First-principles data

hydroxylated monoclinic HfO2(001), with 7.6 bridging OH per nm², then modified (added HF: 0.9 per nm²), recoil ejection of HfF from the surface, kick along the outward normal to the group HfF as a whole, which has 6 Hf-O bonds to the surface and whose Hf lies 1.90 Å below the highest atom, 1.06 nm² cell at 0 K by DFT (r2SCAN) -> mean Hf-O bond length between it and the substrate before the kick 2.17 angstrom, Hf-F bond length within the group before the kick 1.99 angstrom, total QTAIM charge of the group prior to recoil 1.91 e, initial Bader charge of the Hf recoil atom 2.67 e, mean partial charge from Bader analysis on the oxygen attached to it before momentum transfer -1.31 e